First-principles data

## the gas-phase dissociation Ge(allyl)2⁺ → Ge(allyl)⁺ + allyl
ωB97M-V//ωB97X-D3(BJ) results
remark: not checked against measurements
dissociation energy at 0 K: 1.10 eV

## cleavage of an isolated As(OH)⁻ ion into As⁻ and neutral OH
ωB97M-V//ωB97X-D3(BJ) results
remark: not checked against measurements
dissociation energy at 0 K: 3.24 eV